r2SCAN+rVV10 gives the reaction O-H* + Si2H6 → O-SiH3* + SiH4 (first ligand exchange) on hydroxylated (101) surface of α-cristobalite SiO2, 4.9 OH nm⁻², all single silanols (1.63 nm² cell) a Bader charge on the reacting O atom in the transition state of -1.57 e and a Bader charge on the reacting H atom in the transition state of 0.53 e.